crystal	symmetry	system	theory	remark	¹⁷⁷Hf principal hyperfine coupling constant (smallest in magnitude) [MHz]	¹⁷⁷Hf principal hyperfine coupling constant (middle by magnitude) [MHz]	¹⁷⁷Hf HFC principal value A_ii (greatest in magnitude) [MHz]
monoclinic HfO2	P21/c	cobalt in an interstitial position, charge +2, spin 1/2, about Ci symmetry, nucleus: Hf with 7 O at 2.02 to 2.27 Å, 3.29 Å from the atom with the most spin, mean of 2 alike	HSE06	hardly checked against measurements for such a metal; the isotropic part lacks core polarization	1.83	1.91	2.35